DFT results

Hg1 I4 Sn1 Tl2(010) in C2/m, no. 12 (4.6 Å slab) was studied in DFT-HSE06, where its calculated smallest direct gap equals 3.002 eV.

Within DFT-r2SCAN, a neutral Bi vacancy in BiGaO3 in Cm (30-atom cell) is found to have a mean outward shift of the defect site's first shell of neighbours of 0.243 Å and a largest shift of a host atom of 0.694 Å.

Ag1 Cu1 La1 Y1(110) in P4mm, no. 99 (7.5 Å slab) was studied in HISS, where its calculated band gap equals 0.00 eV.

Within DFT-PBEsol, a Zn substitutional on Ni (ZnNi) in 2H-BaNiO₃ in P6₃/mmc, no. 194 (substituted fraction x = 1/6) is found to have a substitution energy of 1.64 eV.

A neutral He interstitial defect (Heᵢ) in Al2 Nb1 O8 Ta1 in Cm, no. 8 (36-atom cell, chemical potentials of the pure elements) was studied in DFT-PBEsol, where its defect formation energy equals 0.20 eV.

Within DFT-PBEsol, a neutral O monovacancy (VO) (site 2 of 2) in Ni1 O6 Pb2 Pt1 in R3, no. 146 (40-atom cell, chemical potentials of the pure elements) (remark: not the ground state; doubtful) is found to have a defect formation energy of 1.59 eV.

Within DFT (LDA), a (001) film of CaPd2Sn (about 11 Å thick (on the ordered crystal's own axes), with Cd for the outermost Ca) is found to have a work function of 4.67 eV.

Within rev-vdW-DF2, the (100) surface of Sc2Ga3AlN6 in C2/m (13.6 Å film) (remark: doubtful: it includes the strain energy of another functional's geometry) is found to have a surface energy of 2.28 J/m2.

AlB2-type TaB₂(101̄1) (8.3 Å slab) was studied in v2-sregTM, where its density of states within about 0.2 eV of the Fermi level equals 0.220 states/eV per atom.

Within r²SCAN+D3(BJ), a two-dimensional (2D) nanosheet of ordered WS₁.₅Te₀.₅ in Cm, no. 8 (layer number N = 1) is found to have a calculated band gap of 1.68 eV.

A sheet of TaMoSe4 in Pm (1 layer) was studied in r²SCAN+D3(BJ), where its mean distance to the nearest neighbour equals 2.552 Å, its height between the outermost atoms equals 3.328 Å, its lattice constant a equals 3.393 Å and its lattice constant b equals 5.881 Å.

Sn1 Te2 in P3̄m1, no. 164 was studied in MACE-MPA-0 (machine-learned potential), where its volume equals 31.3 Å³/atom.

Within r²SCAN+SOC, a neutral Pt vacancy (12-fold site) in Pt5CuP in P4/mmm (28-atom cell) is found to have a density of states within about 0.4 eV of the Fermi level of 0.628 states/eV per atom.

A neutral O interstitial in Pt5Zn6 in Immm (33-atom cell, Zn-rich) was studied in DFT-PBEsol, where its defect formation energy equals -0.37 eV.

Within HISS, a two-dimensional (2D) nanosheet of Pt1 S1 Se1 in Cm, no. 8 (layer number N = 1) is found to have a calculated band gap of 2.64 eV.

A neutral S self-interstitial (Sᵢ) in In1 Na5 S4 in P2₁/m, no. 11 (40 atoms per supercell) was studied in DD-r²SCANH, where its calculated widest gap near the Fermi level equals 3.916 eV and its calculated gap between filled and empty levels equals 3.916 eV.